Computed values

PW91 run on fluorite ZrO2 (remark: doubtful: it includes the strain energy of another functional's geometry) finished: ΔHf = -3.38 eV/atom [expt.: ZrO2 (monoclinic, P21/c): formation enthalpy -1094.3 kJ/mol, or -3.7806 eV/atom (298 K)]
PBE+rVV10L run on Ba2Au3Sb3O8 [R32], at 5 GPa finished: density of states within about 0.4 eV of the Fermi energy = 0.361 states/eV per atom
PBE run on Ni4SiGe3 [I4mm] finished: V/N = 13.0 A^3/atom
PBE run on WSiC2 [P63mc, #186], -2% biaxial strain in the (0001) plane finished: density of states within about 0.2 eV of the Fermi energy = 0.418 states/eV per atom, energy difference ΔE with respect to the unstrained lattice = 15.30 meV atom⁻¹, average in-plane stress (tensile positive) = -10.56 GPa